First-principles data

Q: What does r2SCAN give for bismuth incorporated on the tin sublattice (Bi_Sn) in rutile SnO₂ (total spin moment of 0 μB in the +1 charge state and 1 μB in the 0 charge state) (remark: from an extrapolated curve; such values missed their lab check)?
A: The relaxation energy (charge 0, from the geometry of charge +1) is 0.74 eV and the Huang Rhys factor (charge 0, from the geometry of charge +1) is 13.

Q: What does HISS give for a vacancy of O next to interstitial H in HfZrO4 (Pc) (on the O site with 2 Hf + 1 Zr neighbours at a mean 2.11 Å, net spin 0 μB at charge +3 and 1 μB at charge +2) (remark: one charge is never the lowest (negative U); the pair isn't bound at some charges; such values missed their lab check)?
A: The relaxation energy (charge +3, from the geometry of charge +2) is 1.29 eV, the Huang Rhys factor (charge +3, from the geometry of charge +2) is 43, the effective phonon energy (charge +3, along the +3/+2 configuration coordinate) is 26 meV, the relaxation energy (charge +2, from the geometry of charge +3) is 1.28 eV, the Huang Rhys factor (charge +2, from the geometry of charge +3) is 41 and the effective phonon energy (charge +2, along the +3/+2 configuration coordinate) is 26 meV.

Q: What does HSE06 give for a substitutional ruthenium impurity (Ru_Ge) in Ge-I (remark: an unsure finite-size correction; unreliable, as a larger cell changes the relaxation energy greatly; this method missed its lab check on levels)?
A: The relaxation energy (hole capture at charge -1) is 0.22 eV.

Task: estimate the r2SCAN result for a vacancy–nitrogen defect pair (Vac_O–N_O) in monoclinic HfO₂ (P2₁/c) (first O site 3-coordinate by Hf, mean 2.08 Å, second O site 3-coordinate by Hf, mean 2.08 Å, spin-only moments 0 μB (charge +3) and 1 μB (charge +2), charge +3 in a higher-lying local minimum) (remark: one charge is never the lowest (negative U); such values missed their lab check).
Answer: relaxation energy (charge +2, from the geometry of charge +3) 3.64 eV

Q: What does r2SCAN give for Bi on Al's site in alpha-Al2O3 (net spin 0 μB at charge +2 and 1 μB at charge +1) (remark: such values missed their lab check)?
A: The relaxation energy (charge +2, from the geometry of charge +1) is 1.22 eV, the Huang Rhys factor (charge +2, from the geometry of charge +1) is 28, the effective phonon energy (charge +2, along the +2/+1 configuration coordinate) is 34 meV, the relaxation energy (charge +1, from the geometry of charge +2) is 1.43 eV, the Huang Rhys factor (charge +1, from the geometry of charge +2) is 33 and the effective phonon energy (charge +1, along the +2/+1 configuration coordinate) is 35 meV.

Task: estimate the DD-r2SCAN result for germanium incorporated on the lanthanum sublattice (Ge_La) in hexagonal La₂O₃ (P3̄m1) (μ_tot(q = 0) = 1 μB, μ_tot(q = -1) = 0 μB, q = -1 in a metastable atomic configuration) (remark: one charge is never the lowest (negative U); such values missed their lab check).
Answer: relaxation energy (charge 0, from the geometry of charge -1) 1.77 eV and relaxation energy (charge -1, from the geometry of charge 0) 1.84 eV

Task: estimate the HSE06 result for manganese incorporated on the zirconium sublattice (Mn_Zr) in monoclinic ZrO₂ (P2₁/c) (total spin moment of 4 μB in the +1 charge state and 3 μB in the 0 charge state) (remark: the spin is unsure; from an extrapolated curve; such values missed their lab check).
Answer: relaxation energy (charge +1, from the geometry of charge 0) 1.01 eV and Huang Rhys factor (charge +1, from the geometry of charge 0) 26

Q: What does r2SCAN give for the selenium–vacancy pair (Vac_Si–Se_Si) in Si-I (total spin moment of 1 μB in the +1 charge state and 2 μB in the 0 charge state) (remark: the spin is unsure; from an extrapolated curve; such values missed their lab check)?
A: The relaxation energy (charge +1, from the geometry of charge 0) is 0.17 eV and the Huang Rhys factor (charge +1, from the geometry of charge 0) is 13.